| crystal | symmetry | case | functional | remark | result |
|---|---|---|---|---|---|
| Ce$_{2}$CuO$_{4}$ | I4/mmm | - | optB88-vdW | - | net moment 0.20 μB per atom |
| Y8Fe | P-62m | - | HSE06 | - | net moment 0.22 μB per atom |
| C$_{3}$H$_{6}$O | P2$_{1}$/c | at 6 GPa | LDA | doubtful | mean electron mass 2.34 electron masses |
| Mg2Ta2O7 | C2/m | -1.5% uniaxial strain along [100] | r2SCAN | - | longest distance from Mg to its first shell of neighbours 2.244 Å; mean transverse strain 0.718 % |
| CoAl2SO8 | Cmmm | +1.6% biaxial strain in the (001) plane, other dimensions held | HSE06 | doubtful: two programs disagree under PBEsol | energy relative to the unstrained cell 5.934 meV/atom |
| Pb$_{3}$HgS$_{2}$Se$_{2}$ | R3m | - | PBEsol | doubtful | mean electron mass 0.21 electron masses |
| Cd$_{2}$SbCl | R3m | - | PBEsol | - | bulk modulus 28 GPa |
| PbBr$_{4}$ | C2/c | at 8 GPa | mBEEF | - | hole mass (harmonic mean over directions) 0.534 m_e |
| In$_{3}$Ga$_{3}$NSb$_{5}$ | Pmm2 | - | PBEsol | - | reflectance at 589 nm 72.60 %; refractive index at 589 nm 2.450; extinction coefficient at 589 nm 4.885; extinction coefficient at 193 nm 2.214 |
| beta-cristobalite SiO$_{2}$ | I$\bar{4}$2d | - | r2SCAN | doubtful: two programs disagree under PBEsol | hole mass (harmonic mean over directions) 3.230 m_e |
| Pb$_{2}$Mg$_{2}$SnSe$_{5}$ | R3m | - | PBEsol | - | calculated smallest direct gap 0.350 eV |
| Ta$_{4}$CuAgGa$_{2}$ | Pm | - | HSE06 | - | energy of formation -0.05 eV per atom |
| Y$_{4}$SeTe$_{5}$ | C2/m | - | r2SCAN | - | volume 34.1 Å³ per atom |
| TiMoRu2 | P4/mmm | -1.6% biaxial strain in the (100) plane | PET-MAD-S 1.6 (machine-learned potential) | - | volume 14.3 Å³ per atom |
| Ag$_{3}$Cd | Pm$\bar{3}$m | - | HSE06 | - | volume 18.4 Å³ per atom |
| Cd$_{2}$PtO$_{4}$ | Cmmm | lattice parameters set to Ca$_{2}$PtO$_{4}$ values | HSE06 | doubtful | calculated smallest direct gap 1.730 eV |